Computed values

Compound & System & Functional & Remark & Result \\
\hline
freestanding ZrO$_{2}$ membrane with (111) faces and 4 cation layers, derived from the polar oIII polymorph (Pca2_1) & polar axis c, with 1 × (OH⁻ added on the positive face and H⁺ added on the negative face) per 46 Å² cell & r2SCAN+rVV10 & not checked against measurements; sensitive to the arrangement of H & vacuum level offset ΔE$_{vac}$ (positive polar face minus negative polar face) 0.34 eV; ΔIP vs. bare film (bulk VBM reference, mean of both surfaces) -0.73 eV \\
freestanding Hf$_{0.5}$Zr$_{0.5}$O$_{2}$ membrane with (101) faces and 8 cation layers, derived from the polar oIII polymorph (Pca2_1) & polar axis c, Hf and Zr in alternate planes, with 1 H2O taken up on each face per 37 Å² cell & PBEsol on r2SCAN+rVV10 geometries & not checked against measurements; it may have no barrier to the lower form; sensitive to the arrangement of H; only metastable & vacuum level offset ΔE$_{vac}$ (positive polar face minus negative polar face) -1.71 eV \\
freestanding HfO$_{2}$ membrane with (111) faces and 5 cation layers, derived from the polar oIII polymorph (Pca2_1) & polar axis c, with 1 HF taken up on each face per 45 Å² cell & LDA on r2SCAN+rVV10 geometries & not checked against measurements; sensitive to the arrangement of H & vacuum level offset ΔE$_{vac}$ (positive polar face minus negative polar face) -1.97 eV \\